Computed values

r2SCAN on HSE06 geometries gives C on O's site next to Ca on Hf's site in monoclinic HfO2 in P21/c (charge -1, spin 1/2, on the O site with 3 Hf at a mean 2.08 Å, about C1 symmetry, nucleus: C with 1 O at 1.47 Å and 2 Hf at 2.14 to 2.22 Å, part of the defect and with the most spin) (remark: in a test radical the isotropic part was over 25% off the all-electron value) a carbon-13 contact hyperfine coupling of 150 MHz and a b(¹³C) (where A∥ = a + 2b) of 66.0 MHz.